ScAgSe2 [P-421m] by PBEsol -> volume 21 Å³ per atom
orthorhombic CuHg2GaSe4 [Fmm2] by PET-OMat-S (machine-learned potential) -> volume 26 Å³ per atom
orthorhombic GaAl3BAs5 [Imm2] by PET-OMat-S (machine-learned potential) -> volume 22 Å³ per atom
orthorhombic CdZn3STe3 [Pmm2] by SevenNet-0 (machine-learned potential) -> volume 29 Å³ per atom
orthorhombic Y3PSb2 [Fmmm] by LDA -> volume 26 Å³ per atom
tetragonal HoRu2Ge2 [I4/mmm] by PET-OMat-S (machine-learned potential) -> volume 18 Å³ per atom
orthorhombic PtBiSe [Pmn21] by r2SCAN -> volume 24 Å³ per atom
monoclinic Ca4As2ClI [C2/m] by r2SCAN -> volume 29 Å³ per atom
orthorhombic La6Ru6Zn2Cd [Immm] by PBEsol -> volume 21 Å³ per atom
tetragonal SnSi3 [P-4m2] by r2SCAN -> volume 23 Å³ per atom
tetragonal KSrBi [P4/nmm] by B1WC -> volume 45 Å³ per atom
monoclinic Sr4N2FBr [C2/m] by r2SCAN -> volume 22 Å³ per atom
Hf2Co3Ge [P63/mmc] by r2SCAN -> volume 14 Å³ per atom
TiRu2Si [Fm-3m] by vdW-DF2 -> volume 14 Å³ per atom
monoclinic Zn2Hg2SeTe3 [Cm] by PBEsol -> volume 30 Å³ per atom
monoclinic Ag4Hg2SiGeSe4Te4 [C2] by HSE06 -> volume 29 Å³ per atom